[DFT-r2SCAN] Au8Ge [I4/mmm]: a = 8.933 Å, c-axis length = 3.977 Å, calculated density = 17.25 g/cm^3, average nearest-neighbor distance ⟨dNN⟩ = 2.888 Å
[PBEsol+D3] trigonal SrCd2As2 [P-3m1, trigonal], ε_[0001] = +1.6%, uniaxial: calculated E_gap = 0.23 eV
[DFT-PBEsol] tetragonal Pd3Zn2In [P4/mmm, tetragonal]: near-Fermi-level density of states (DOS, window half-width ≈ 0.2 eV) = 0.379 states/eV per atom
[MS0] MgPdGa [I4mm]: E_f = -0.64 eV per atom